baddeleyite (zirconium oxide), Hᵢ–La(Zr) pair, charge +1, spin 1/2, about C1 symmetry, nucleus: Zr with 7 O at 2.03 to 2.45 Å, 2.06 Å from the atom with the most spin by DD-PBE0 on HSE06 geometries (remark: a lower, rearranged state exists) -> e²qQ/h (⁹¹Zr) 29.5 MHz, local spin population from Voronoi analysis -0.015 electrons
hafnium zirconate (space group Pc, no. 7), W(Hf)–La(Hf) pair, polar orthorhombic phase, Hf and Zr in alternate (001) planes, charge -1, spin 1, about C1 symmetry, nucleus: Zr with 7 O at 2.03 to 2.26 Å, 3.45 Å from the atom with the most spin by r2SCAN on HSE06 geometries (remark: not checked against measurements) -> e²qQ/h (⁹¹Zr) 20.9 MHz